Calculated properties

DFT-r2SCAN run on Ni3 Y2 in Immm, orthorhombic finished: energy width ΔE of the hyperbolic window = 0.00 eV, absorptive part ε_2 of the interband dielectric function averaged from 800 to 2500 nm = 36
DFT-r2SCAN run on Mg4 Y1 Zn2 in P4₂/mnm, tetragonal finished: calculated E_g = 0.00 eV
DFT-r2SCAN run on Ca2P2O7 in C2/m finished: energy above the convex hull = 21 meV per atom, energy of cohesion = 5.78 eV per atom, ρ = 2.94 g/cm3 [expt.: Ca2P2O7 (phase not stated): density 3.09 g/cm³ (288 to 298 K)]
DFT-r2SCAN run on SbB2O4F in P32 finished: energy separation between the two highest valence bands = 0.07 eV
r2SCAN+rVV10 run on Cs4 O5 Pa1 in I4, tetragonal finished: μ_0M = 0.049 T, spin polarization of the density of states at the Fermi level = -100 %
r2SCAN+rVV10 run on AuInSi2Te6 in C2/c finished: volume per atom = 32.3 Å³ per atom
DFT-r2SCAN run on B3 Ba4 K1 N6 in Im3̄m, cubic finished: mean atoms-in-molecules (AIM) basin volume for K = 15.5 Å3, mean atoms-in-molecules (AIM) basin volume for Ba = 26.0 Å3, mean atoms-in-molecules (AIM) basin volume for B = 4.0 Å3, mean atoms-in-molecules (AIM) basin volume for N = 21.5 Å3
DFT-r2SCAN run on Ca1 In1 Pd6 in P6̄m2, hexagonal finished: ε″ (interband, 0.5 eV) = 82, ε″ (interband, 0.75 eV) = 41, ε″ (interband, 1 eV) = 35, ε″ (interband, 1.25 eV) = 25, ε″ (interband, 1.5 eV) = 22, ε″ (interband, 2 eV) = 19
r2SCAN+SOC run on As4 Ge3 in P4̄3m, cubic finished: r2SCAN band gap with spin-orbit coupling = 0.38 eV
r2SCAN+U+rVV10 run on Cl7 Co2 K2 in P2₁, monoclinic finished: mean atoms-in-molecules (AIM) basin volume for K = 21.0 Å3, mean atoms-in-molecules (AIM) basin volume for Co = 12.3 Å3, mean atoms-in-molecules (AIM) basin volume for Cl = 32.5 Å3
DFT-r2SCAN run on Na3GaF6 in P21/c finished: elastic tensor component C44 = 30.2 GPa, elastic tensor component C55 = 23.7 GPa, elastic tensor component C66 = 32.2 GPa, elastic tensor component C15 = -1.7 GPa, elastic tensor component C25 = -5.2 GPa, elastic tensor component C35 = 9.6 GPa
r2SCAN+rVV10 run on Cd1 Na1 Te2 Tl1 in C2/m, monoclinic finished: volume per atom = 32.9 Å³ per atom